Calculated properties

RPBE//r²SCAN+rVV10 predicts that a neutral Sb atom on Si's site in Si(001)-2×1 whose top layer is P, clean (2.36 nm² cell) (remark: r2SCAN+rVV10 missed its lab check; a carrier lies partly on the slab's underside; a state is metallic, and so sensitive to the k-mesh) has an E_seg (9th → 2nd atomic layer), negative when favorable of -0.55 eV, an energy to move the atom from the ninth to the third atomic layer in the trough between dimer rows, negative if favourable of -0.24 eV, an energy to move the atom from the ninth to the fourth atomic layer in the trough between dimer rows, negative if favourable of -0.12 eV, a fourth-layer under-dimer-row segregation energy relative to the ninth layer, negative if favourable of 0.22 eV and a segregation energy, ninth to sixth atomic layer, negative values favorable of 0.05 eV.